DFT results

Within r²SCAN+rVV10, a near-interface V_N–H complex for h-BN on single-layer WSe2 (1.9 Å into the h-BN from interface 1) (remark: one site in one model; includes a wider rearrangement of the stack; its depth differs with its charge; not checked against measurements) is found to have a binding energy (positive if bound) relative to interstitial H 3.3 Å into the h-BN (Fermi level at the VBM of monolayer WSe2) of 0.75 eV, a binding energy (positive if bound) relative to interstitial H 3.3 Å into the h-BN (Fermi level at mid-gap of monolayer WSe2) of 2.16 eV and a binding energy (positive if bound) relative to interstitial H 3.3 Å into the h-BN (Fermi level at the CBM of monolayer WSe2) of 3.12 eV.